DFT results

yttrium scandium gold germanide (YScAu2Ge2) [P3m1, No. 156], under biaxial strain of -0.8% in the (0001) plane by PET-OMat-S (machine-learned potential) → cell volume per atom 19.9 A^3/atom